First-principles data

Crystal, System, Theory, Remark, "Energy of solution of silicon from α-cristobalite, releasing monoclinic ZrO2 [eV per Si]"
M-phase (P21/c) ZrO2 (-111) film with 6 layers of metal ions and vacuum on both sides, "1 Si_Zr in a bare 2×1 cell of 89 Å², dopants in the first subsurface cation layer", one-shot HSE06 on r2SCAN+rVV10 orbitals and geometries, not checked against measurements, 2.132